Simulation summary

MnCr$_2$O$_4$ (manganese(II) chromite) [F$\bar{4}$3m, No. 216], -2% biaxial strain in the (001) plane by SevenNet-0 (machine-learned potential) => energy relative to the unstrained cell 2.763 meV/atom, mean in-plane stress, positive in tension -1.943 GPa
AgTe [Pnma], -3.6% biaxial strain in the (001) plane, other dimensions held by PET-OMAD-S+D3(BJ) (machine-learned potential) (remark: doubtful: it relaxed to a cell whose proportions differ from the given one's by over 8%) => energy relative to the unstrained cell 30.91 meV/atom, mean in-plane stress, positive in tension -6.563 GPa
zinc-blende aluminium arsenide, +2.25% biaxial strain in the (001) plane by PBEsol+D3 => energy relative to the unstrained cell 7.204 meV/atom, mean in-plane stress, positive in tension 2.219 GPa
HgCdSeTe [R3m, No. 160], -0.5% uniaxial strain along [0001] by PBEsol => energy relative to the unstrained cell 0.155 meV/atom, uniaxial stress, positive in tension -0.271 GPa
ordered Hf$_{0.75}$Zr$_{0.25}$O$_2$ [Amm2, No. 38], +1.5% biaxial strain in the (010) plane by PET-OMAD-S (machine-learned potential) => energy relative to the unstrained cell 4.267 meV/atom, mean in-plane stress, positive in tension 4.050 GPa
Nb$_4$Hf$_3$C$_3$N$_4$ [Cm, No. 8], -0.5% uniaxial strain along [010] by SevenNet-l3i5 (machine-learned potential) => energy relative to the unstrained cell 0.275 meV/atom, uniaxial stress, positive in tension -1.504 GPa
ordered Cd$_{0.2}$Zn$_{0.8}$S [R3m, No. 160], -1.2% biaxial strain in the (10-10) plane by Stillinger-Weber (force field) => energy relative to the unstrained cell 2.461 meV/atom, mean in-plane stress, positive in tension -1.618 GPa
AgAl3 [C2/m], +0.8% biaxial strain in the (001) plane by SevenNet-l3i5 (machine-learned potential) => energy relative to the unstrained cell 0.344 meV/atom, mean in-plane stress, positive in tension 0.392 GPa
wurtzite aluminium nitride [P6$_3$mc, No. 186], -2.4% biaxial strain in the (0001) plane by SevenNet-l3i5 (machine-learned potential) => energy relative to the unstrained cell 17.97 meV/atom, mean in-plane stress, positive in tension -11.78 GPa
ZrMoSe$_4$ [P$\bar{6}$m2, No. 187], +2% biaxial strain in the (0001) plane by LDA => energy relative to the unstrained cell 9.327 meV/atom, mean in-plane stress, positive in tension 3.583 GPa
InAlSb2 [R3m], +6.75% shear strain between [1-100] and [0001] by PBEsol => energy relative to the unstrained cell 9.453 meV/atom, shear stress 1.389 GPa
α-PbO [P4/nmm], +1.5% biaxial strain in the (001) plane by LDA => energy relative to the unstrained cell 3.522 meV/atom, mean in-plane stress, positive in tension 1.965 GPa
ordered Ge$_{1.5}$Si$_{1.5}$N$_4$ [R3, No. 146], +1.5% uniaxial strain along [0001], other dimensions held by PET-OMAD-S (machine-learned potential) => energy relative to the unstrained cell 3.196 meV/atom, uniaxial stress, positive in tension 6.403 GPa
PdCo [P3m1, No. 156], +2% biaxial strain in the (11-20) plane by MEAM (force field) => energy relative to the unstrained cell 10.80 meV/atom, mean in-plane stress, positive in tension 6.535 GPa
Al$_3$GaInP$_5$ [Imm2, No. 44], +1.2% biaxial strain in the (010) plane by GFN1-xTB (tight binding) => energy relative to the unstrained cell 2.717 meV/atom, mean in-plane stress, positive in tension 1.600 GPa
C15 Bi$_2$K, +3.6% biaxial strain in the (001) plane by PET-MAD-S 1.6 (machine-learned potential) => energy relative to the unstrained cell 11.87 meV/atom, mean in-plane stress, positive in tension 1.418 GPa